Simulation summary

Formula, Symmetry, System, Method, Remark, Calculated bandgap [eV], experimental value
AlSb, No. 123, in the SnSb lattice, LAK, -, 0.00, "unstrained AlSb (sphalerite, F-43m): band gap = 1.6 eV (298 K)"
Ga₄Sb₃As, No. 215, in the In₄Sb₃As lattice, DFT-LDA, -, 0.00, "unstrained GaAs0.25Sb0.75 (alloy, F-43m): band gap = 0.68 eV (polycrystal, 300 K, optical)"
Ta2WMoC4, Amm2, +3% biaxial strain in the (010) plane, r²SCAN+SOC, -, 0.00, -
CdSc₂S₄, No. 39, -, HSE06 hybrid DFT, -, 3.25, "CdSc2S4 (spinel, Fd-3m): optical gap = 2.3 eV (optical absorption)"
NbWS₂Se₂, No. 156, -, MS2, -, 0.00, -
alpha-Sr₃P₂O₈, No. 166, -, PBE0@PBE, -, 8.23, -
RbNaH2O2, Pm, -, PBE0, -, 4.87, -
Ca₂Cr₂O₅, No. 55, -, HSE06 hybrid DFT, not the ground state, 1.72, -